DFT results

With LDA, we obtain for SnMgO$_2$ in P4mm (at 4 GPa) a V/N of 15 Å^3/atom.